Crystal  Symmetry  Case  Functional  Remark  Substitution energy E_sub [eV]
Ca2BN2F  Pnma  Ni atom occupying a B lattice site, site fraction 1/8  TM  doubtful: it includes the strain energy of another functional's geometry  5.0
2H-tin disulfide  -  Ni atom occupying a Sn lattice site, site fraction 1/9  rVV10  -  0.9
HfVS2Se2  -  Cr substituting for V in a sheet, 1 in 6  HSE06 hybrid DFT  -  0.8
SrLa2AlO  P2/m  N atom occupying an O lattice site, site fraction 1/6  HSE06 hybrid DFT  -  2.7
W7Mo5  Cmmm  vanadium atom occupying a W lattice site (site 2 of 3), site fraction 1/14  HSE06 hybrid DFT  -  -0.6
Y2ScIn3Se6  C2/m  Pb atom occupying an In lattice site (site 2 of 2), site fraction 1/12  DFT (PBEsol)  -  0.7
RbICl  P-1  Ca atom occupying a Rb lattice site, site fraction 1/10  r2SCAN meta-GGA  doubtful: it includes the strain energy of another functional's geometry  -1.6
Ta4VMoC4  P-1  Sc substituting for Ta (site 2 of 2), 1 in 12  N12  doubtful: it includes the strain energy of another functional's geometry  0.0
lithium zinc phosphate  I-4  Ge atom occupying a P lattice site, site fraction 1/5  HSE06 hybrid DFT  doubtful: it includes the strain energy of another functional's geometry  6.4
In4Ga3Sb7  I-4m2  Al atom occupying a Ga lattice site (site 2 of 2), site fraction 1/6  vdW-DF2  doubtful: it includes the strain energy of another functional's geometry  -0.4
ordered In0.8Al0.2P0.2As0.8  I-4m2  Ge atom occupying an As lattice site (next to 2 Al and 2 In), site fraction 1/12  DFT-LDA  doubtful: it includes the strain energy of another functional's geometry  1.5
ordered Mg0.5Hg0.5SnP2  I-4  As atom occupying a P lattice site, site fraction 1/16  DFT (PBEsol)  -  0.1
calcium titanate-type magnesium aluminate  -  Se atom occupying an O lattice site (next to 2 Al and 2 Mg), site fraction 1/40  r²SCAN+D3(BJ)  -  8.3
Pt5PdZn2  Pbam  Hg substituting for Zn, 1 in 8  HSE06 hybrid DFT  doubtful: it includes the strain energy of another functional's geometry  1.5
chalcopyrite copper gallium diselenide  I-42d  Nb atom occupying a Ga lattice site, site fraction 1/10  r2SCAN meta-GGA  -  0.9
Ga3AlSiO8  Cm  S atom occupying an O lattice site (site 2 of 8), site fraction 1/16  AM05  doubtful: it includes the strain energy of another functional's geometry  4.3